First-principles data

Q: What does r²SCAN give for RbAuS in Cmcm (on the lattice of CsAuS)?
A: The mean nearest-neighbour distance is 2.719 Å and the mean Rb-site bond distance (CN = 13) is 3.847 Å.

Task: estimate the SevenNet-l3i5 (machine-learned potential) result for Pb2AlTaO6 in #225.
Answer: ν_H 0.297, aggregate compressional wave velocity V_P 5.481 km s⁻¹, polycrystalline transverse sound velocity 2.947 km s⁻¹ and θ_D^el 422.9 K

Task: estimate the r²SCAN result for TaWCoRu5 in Immm.
Answer: volume per atom 14 Å³ per atom

Q: What does MS0 give for LaPdGa in #12?
A: The density of states N(E) averaged over approximately E_F ± 0.2 eV is 0.638 states/eV per atom.